Simulation summary

HSE06-D3(BJ)//r²SCAN+rVV10 run on chlorinated monoclinic HfO2(-111), with 9.2 Cl per nm², reaction Hf(NMe2)3* + Cl* → Hf vacancy + HfCl(NMe2)3(g) at a top Hf atom (originally bonded to 4 O and 3 Cl), 1.31 nm² cell (remark: not checked against measurements; includes the strain of a crowded layer; may include a rearrangement of the surface) finished: E_des(etch product) = 1.61 eV
r²SCAN+rVV10 run on α-AlF3(01-12) with one added AlF3 unit, reaction Al(NH3)2* + 3 F* → AlF3(NH3)2(g) at the added Al atom (originally bonded to 5 F), 1.92 nm² cell (remark: not checked against measurements; a state may be metastable) finished: E_des(etch product) = 3.67 eV